formula  system  method  remark  classical (Franck-Condon) emission energy for radiative electron capture at charge 0 [eV]  Franck-Condon photoionization energy for electron release from charge -1 [eV]  vertical emission energy for radiative capture of a hole by the defect in charge state -1 [eV]  vertical optical ionization energy, hole to the valence band, initial charge state 0 [eV]
aluminium nitride (AlN)  W_Al, N↑ − N↓ equivalent to 3 μB at q = 0 and 4 μB at q = -1  r2SCAN meta-GGA  the spin is unsure; such energies were too low in their lab check  0.18  1.82  3.08  4.73